Simulation summary

r2SCAN+rVV10 run on fluorinated (-111) surface of monoclinic HfO₂ with 18.3 F atoms per nm², surface F atom (bonded to Hf; 0.5 Å below the adsorbate-free surface's top heavy atom) beside reacted AlMe3 (split into CH3Al (on F) and C2H6 (with no bond to the surface)), areal coverage of 0.76 per square nanometer (remark: the surface is metastable, as it has a lower form; other products may be lower) finished: bonded F–Hf distance = 1.92 Å